When ZnBeGe2As4 (#121) is calculated with PET-OMat-S (machine-learned potential), the heat of formation is -0.2 eV/atom.
We ran DFT-PBEsol on ordered YAgTe1.5Se0.5 (#8) and found that its theoretical band gap is 0.7 eV.